Calculated properties

Formula & Space group & Theory & Result \\
\hline
Ba2 S1 Se3 Si1 & P2₁, monoclinic & the RPA on formation and cohesion (on r2SCAN's orbitals) & random-phase-approximation (RPA) formation energy -1.76 eV/atom; atomisation energy per atom within the random phase approximation (RPA) 4.32 eV/atom \\
antimony pentaselenide & Fdd2, orthorhombic & diffusion Monte Carlo on cohesion (with LDA's fixed nodes, against r2SCAN+rVV10) & DMC correction to the cohesive energy -0.19 eV/atom \\
Li3 Rh2 Sn3 & Pn3̄m, cubic & r2SCAN & atomic volume 16.4 A^3/atom \\
Bi1 Mg3 Rh3 & R3̄m, rhombohedral & r2SCAN & atomic volume 17.7 A^3/atom \\
Na1 O6 Pt3 & Cmmm, orthorhombic & r2SCAN & E_form -0.86 eV/atom \\
Ca2 O8 Sn3 & C2/m, monoclinic & r2SCAN & E_form -2.34 eV/atom \\
Bi2Fe2Al2O9 & Pbam & UppASD on a fit to orders in HSE06 & Néel point adopted for the spin-dynamics calculation 26 K \\
Cr1 Mo1 O4 & Cmmm, orthorhombic & r2SCAN & largest atom-resolved magnetic moment 2.33 μ_B; saturation magnetisation μ_0M_s 0.00 T; min(E_non-FM) − EFM -32 meV per magnetic atom \\